Simulation summary

1. Sc6Os7Al16 (#225): r2SCAN meta-GGA magnetization M 0.00 μB/atom
2. Pm-3n Nb3Te(100) on C2221 Y3TaO7(010): r2SCAN+rVV10 with HSE06 band edges (remark: this method failed a lab check: a barrier's change between two metals on one substrate) n-SBH 0.937 eV, p-SBH 4.13 eV